First-principles data

At the LDA level, LiNi3Cu3Sn (Amm2) (-2.4% biaxial strain in the (100) plane, other dimensions held) shows a density of states within about 0.2 eV of the Fermi energy of 0.433 states/eV per atom, an E$_{strain}$ of 16.62 meV atom⁻¹ and a ⟨σ$_{∥}$⟩ (tension positive) of -10.22 GPa.

According to PBE0, monoclinic TaSbO$_{5}$ (Pm) has a calculated band-gap energy of 3.60 eV.

At the LDA level, WMoC (P3m1) (-4.5% uniaxial strain along [1-100], other dimensions held) shows a density of states within about 0.2 eV of the Fermi energy of 0.468 states/eV per atom and a mean Fermi velocity ⟨v$_{F}$⟩ of 6.736 10⁵ m/s.

According to GFN1-xTB (tight binding), wurtzite InP (P63mc) (+2.4% uniaxial strain along [0001]) has an E$_{strain}$ of 4.748 meV atom⁻¹ and a uniaxial stress (+ tensile, − compressive) of 2.410 GPa.